DFT results

Q: What does r²SCAN give for a (100)-oriented surface of BaMgAg [No. 129] (4.7 Å film) (remark: doubtful: the cell may not be fully relaxed)?
A: The ⟨dNN⟩ is 2.965 Å, the separation of the film's two opposite outermost atomic planes is 3.212 Å and the minimum distance between any two atoms is 2.784 Å.

Task: estimate the r²SCAN result for a (10-10)-oriented surface of ScIn2N3 [No. 164] (11.3 Å film).
Answer: ⟨dNN⟩ 2.187 Å, separation of the film's two opposite outermost atomic planes 10.04 Å and minimum distance between any two atoms 2.006 Å

Q: What does r²SCAN give for a (100)-oriented surface of YHf2Zr3N6 [No. 12] (20.6 Å film)?
A: The ⟨dNN⟩ is 2.237 Å, the separation of the film's two opposite outermost atomic planes is 18.58 Å and the minimum distance between any two atoms is 2.101 Å.

Task: estimate the r²SCAN result for a (110)-oriented surface of Ca4AuSnN2 [No. 38] (5.7 Å film).
Answer: ⟨dNN⟩ 2.363 Å, separation of the film's two opposite outermost atomic planes 6.270 Å and minimum distance between any two atoms 2.125 Å

Q: What does r²SCAN give for a (11-20)-oriented surface of iridium trioxide [No. 167] (9.6 Å film)?
A: The ⟨dNN⟩ is 1.838 Å, the separation of the film's two opposite outermost atomic planes is 10.20 Å and the minimum distance between any two atoms is 1.722 Å.

Task: estimate the HSE result for a (010)-oriented surface of alumina [No. 15] (11.5 Å film).
Answer: ⟨dNN⟩ 1.766 Å, separation of the film's two opposite outermost atomic planes 10.17 Å and minimum distance between any two atoms 1.700 Å

Task: estimate the HSE result for a (010)-oriented surface of KLi2As [No. 59] (9.9 Å film).
Answer: ⟨dNN⟩ 2.736 Å, separation of the film's two opposite outermost atomic planes 9.136 Å and minimum distance between any two atoms 2.516 Å

Q: What does r²SCAN give for a (110)-oriented surface of Zr3Ag5 [No. 123] (4.7 Å film)?
A: The ⟨dNN⟩ is 2.834 Å, the separation of the film's two opposite outermost atomic planes is 2.651 Å and the minimum distance between any two atoms is 2.802 Å.